DFT results

With r2SCAN meta-GGA, we obtain for Ni impurity in columbium carbide [#225] (chemical potentials bounded by the elemental phases or spontaneous vacancy formation, competing compounds not considered) (remark: this method missed its lab check; this route is in doubt) an equilibrium activation energy for diffusion by the Nb vacancy mechanism, relative to its most stable site (Nb-rich limit) of 7.36 eV, a Q (V_C mechanism, equilibrium, Nb-rich, from the most stable site) of 2.58 eV, a Q (V_Nb mechanism, equilibrium, C-rich, from the most stable site) of 7.17 eV and an equilibrium activation energy for diffusion by the C vacancy mechanism, relative to its most stable site (C-rich limit) of 2.64 eV.

Calculations on Ta impurity in Nb4N3 [#139] (chemical potentials bounded by the elemental phases or spontaneous vacancy formation, competing compounds not considered) with r2SCAN meta-GGA (remark: this method missed its lab check) yield an equilibrium activation energy for diffusion by the Nb vacancy mechanism, relative to its most stable site (Nb-rich limit) of 5.15 eV and a Q (V_Nb mechanism, equilibrium, N-rich, from the most stable site) of 3.52 eV.